gas-phase dissociative electron attachment e⁻ + BMe(OH)2 → BMe(OH)⁻ + OH | ωB97M-V//ωB97X-D3(BJ) (remark: not checked against measurements) | thermochemical threshold energy at 0 K: 6.16 eV